First-principles data

Task: estimate the SCAN result for SnGeSTe in R3m (remark: doubtful).
Answer: hole mass (harmonic mean over directions) 0.134 m_e

Q: What does PBE give for Sn2Ge5Si5 in P3m1 (uniaxial [11-20] strain of +3%)?
A: The volume is 25 Å³ per atom.

Task: estimate the optB86b-vdW result for NaSb2NbO6 in P4mm (at 4 GPa).
Answer: hole mass (harmonic mean over directions) 1.011 m_e

Q: What does LDA give for TiNiSi2 in P4/mmm (uniaxial [001] strain of +0.8%)?
A: The volume is 12 Å³ per atom.

Q: What does GLLB-SC give for ferroelectric NaNO2 (+1.5% [001]/[100] shear strain)?
A: The theoretical smallest direct gap is 4.670 eV.
In the lab, unstrained NaNO2 (Imm2) shows an optical gap of 3.14 eV (293 K).

Q: What does PBE give for Ba2ZnMoO6 in Fm-3m (P = 4 GPa)?
A: The volume is 13 Å³ per atom.

Task: estimate the PBE+D3(BJ) result for cubic CsSnBr3 in Pm-3m (+2% uniaxial strain along [110]).
Answer: mean electron mass 0.11 electron masses

Task: estimate the MACE-MPA-0 (machine-learned potential) result for NiMoP2 in P63/mmc (remark: without LO-TO splitting).
Answer: top optical phonon 300 cm⁻¹

Task: estimate the r2SCAN result for Sr4CaMn5O15 in P2/m.
Answer: largest spin moment on one atom 2.790 μB

Q: What does PBE+U give for Ba3NiV2O9 in P63/mmc?
A: The theoretical gap between filled and empty bands at the mesh's k-points, which can be wider than the band gap (0 if under 0.1 eV) is 1.94 eV.

Task: estimate the PBEsol result for Mg2HgSeTe2 in I-4m2 (in the Cd2HgSeTe2 lattice).
Answer: elastic constant C33 42.76 GPa, elastic constant C44 19.26 GPa, Poisson's ratio (Hill average) 0.326, longitudinal speed of sound in a polycrystal 3.289 km/s, transverse speed of sound in a polycrystal 1.672 km/s and elastic Debye temperature 175.1 K

Task: estimate the LDA result for PtFe2 in C2/m.
Answer: net moment 1.9 μB per atom